- a-InGaZnO (In:Ga:Zn = 2:1:2), Ga atom (with a share of the trapped electrons; neighbours O at 1.86, 1.93 and 1.96 Å; nearest metal In at 2.70 Å; 1.8 Å from the defect) at an O vacancy (charge 0; the missing O was bonded to 3 In and 1 Ga; nearest metals Ga at 1.8 Å, In at 2.0 Å, In at 2.4 Å, In at 2.5 Å and Ga at 3.5 Å): r2SCAN ΔSCF (remark: not checked against measurements; a learned potential made the glass) core-level Ga 2p binding-energy shift (relative to its element's mean in the defect-free film) -0.23 eV
- SiO2 on the polar faces of GaN, Ga atom (bonded to 3 N at 2.02 to 2.06 Å and 1 Si at 2.62 Å; 1.6 Å from the defect's centre; 0.3 Å into the GaN from the interface at the Ga face (0001) of GaN) at an O vacancy (charge 0; 1.2 Å into the amorphous SiO2 from the interface at the Ga face (0001) of GaN) in a stack: HSE06 ΔSCF (remark: atoms' shifts narrowly missed their lab check; one small model of the interface) core-level Ga 2p binding-energy shift (relative to the mean line inside the GaN without the defect) -0.07 eV
- a-InGaZnO4 (cooling rate 270 K/ps), Ga atom (neighbours O at 1.79, 1.83, 1.85 and 1.99 Å; nearest metal Ga at 2.72 Å; 3.15 Å from the defect) at an O vacancy (charge +2; the missing O was bonded to 2 In and 1 Ga; nearest metals In at 2.6 Å, In at 2.6 Å, Zn at 2.8 Å, In at 2.9 Å and Ga at 3.1 Å): HSE06 ΔSCF on r2SCAN geometries (remark: not checked against measurements; a learned potential made the glass; without the cell's charged background, about 0.2 eV higher per unit of positive charge) core-level Ga 2p binding-energy shift (relative to its element's mean in the defect-free film) 0.92 eV
- beta-gallia (C2/m), As_O center, charge +1, on the O site with 3 Ga at 1.84 to 1.94 Å, atom: Ga with 3 O at 1.85 to 1.90 Å and 1 As at 2.29 Å, 2.3 Å from the defect: r2SCAN ΔSCF (remark: such values missed their lab check, which had only other elements) core-level Ga 2p binding-energy shift (relative to the same site in the perfect crystal) 0.34 eV, core-level Ga 2p binding-energy shift (relative to the mean over Ga's sites in the perfect crystal) 0.30 eV, initial-state part of the Ga 2p shift (relative to the same site in the perfect crystal) 0.74 eV, final-state (screening) part of the Ga 2p shift (relative to the same site in the perfect crystal) -0.40 eV
- amorphous GaZnO_x (Ga/Zn = 5/1), Ga atom (with a share of the trapped electrons; neighbours O at 1.86, 1.88 and 1.93 Å; nearest metal Ga at 2.45 Å; 1.53 Å from the defect) at an O vacancy (charge 0; the missing O was bonded to 3 Ga; nearest metals Ga at 1.5 Å, Ga at 1.9 Å, Ga at 2.5 Å, Ga at 3.1 Å and Ga at 3.5 Å): LAK ΔSCF on r2SCAN geometries (remark: not checked against measurements; a learned potential made the glass) core-level Ga 2p binding-energy shift (relative to its element's mean in the defect-free film) -0.65 eV
- wurtzite GaN (P63mc), Ge on N's site, charge -1, atom: Ga with 3 N at 1.96 Å and 1 Ge at 2.21 Å, 2.2 Å from the defect: PBEsol ΔSCF on r2SCAN geometries (remark: such values missed their lab check, which had only other elements) core-level Ga 2p binding-energy shift (relative to the perfect crystal) -0.91 eV
- a-InGaZnO (In:Ga:Zn = 2:1:1), Ga atom (neighbours O at 1.79, 1.83, 1.85 and 1.89 Å; nearest metal Zn at 3.06 Å), non-defective cell, melt-quench realization 5: HSE06 ΔSCF on r2SCAN geometries (remark: not checked against measurements; a learned potential made the glass) core-level Ga 2p binding-energy shift (relative to its element's mean in the defect-free film) -0.25 eV
- gallium(III) arsenide, V_As center, charge +1, atom: Ga with 3 As at 2.50 to 2.60 Å and 1 Ga at 3.01 Å, 2.0 Å from the defect: HSE06 ΔSCF on r2SCAN geometries (remark: such values missed their lab check, which had only other elements; one k-point can split like atoms by about 0.3 eV) core-level Ga 2p binding-energy shift (relative to the perfect crystal) 0.07 eV